{"compound": "K3H2Br3", "space_group": "No. 12", "method": "r²SCAN + SOC", "VB spin splitting [meV]": 0.00, "spin-splitting coefficient α_VB [eV Å]": 0.00, "CB spin splitting [meV]": 0.00, "spin-splitting strength α in the conduction band [eV Å]": 0.00}
{"compound": "methylammonium hexafluorosilicate", "space_group": "No. 15", "method": "r²SCAN + SOC", "VB spin splitting [meV]": 0.00, "spin-splitting coefficient α_VB [eV Å]": 0.00, "CB spin splitting [meV]": 0.00, "spin-splitting strength α in the conduction band [eV Å]": 0.00}
{"compound": "C10H20O6", "space_group": "No. 4", "method": "r²SCAN + SOC", "VB spin splitting [meV]": 0.00, "CB spin splitting [meV]": 0.00}
{"compound": "Ca2Al(OH)6Br·2H2O", "space_group": "No. 2", "method": "r²SCAN + SOC", "VB spin splitting [meV]": 0.00, "spin-splitting coefficient α_VB [eV Å]": 0.00, "CB spin splitting [meV]": 0.00, "spin-splitting strength α in the conduction band [eV Å]": 0.00}
{"compound": "silver nitrate", "space_group": "No. 161", "method": "r²SCAN + SOC", "VB spin splitting [meV]": 29, "CB spin splitting [meV]": 0.00}
{"compound": "Cr2MgBaO8", "space_group": "No. 164", "method": "r²SCAN + SOC", "VB spin splitting [meV]": 0.00, "spin-splitting coefficient α_VB [eV Å]": 0.00, "CB spin splitting [meV]": 0.00, "spin-splitting strength α in the conduction band [eV Å]": 0.00}
{"compound": "Sn2Sr6NF", "space_group": "No. 225", "method": "r²SCAN + SOC", "VB spin splitting [meV]": 0.00, "spin-splitting coefficient α_VB [eV Å]": 0.00, "CB spin splitting [meV]": 0.00, "spin-splitting strength α in the conduction band [eV Å]": 0.00}
{"compound": "LuTeAt", "space_group": "No. 59", "method": "r²SCAN + SOC", "VB spin splitting [meV]": 0.00, "spin-splitting coefficient α_VB [eV Å]": 0.00, "CB spin splitting [meV]": 0.00, "spin-splitting strength α in the conduction band [eV Å]": 0.00}
{"compound": "HfAs8O18", "space_group": "No. 15", "method": "r²SCAN + SOC", "VB spin splitting [meV]": 0.00, "spin-splitting coefficient α_VB [eV Å]": 0.00, "CB spin splitting [meV]": 0.00, "spin-splitting strength α in the conduction band [eV Å]": 0.00}
{"compound": "LiMgVO4", "space_group": "Cmcm", "method": "r²SCAN + SOC", "VB spin splitting [meV]": 0.00, "spin-splitting coefficient α_VB [eV Å]": 0.00, "CB spin splitting [meV]": 0.00, "spin-splitting strength α in the conduction band [eV Å]": 0.00}
{"compound": "CdMgO2", "space_group": "No. 160", "method": "r²SCAN + SOC", "VB spin splitting [meV]": 0.00, "CB spin splitting [meV]": 0.00}
{"compound": "Cd3Se2O6Cl2", "space_group": "No. 12", "method": "r²SCAN + SOC", "VB spin splitting [meV]": 0.00, "spin-splitting coefficient α_VB [eV Å]": 0.00, "CB spin splitting [meV]": 0.00, "spin-splitting strength α in the conduction band [eV Å]": 0.00}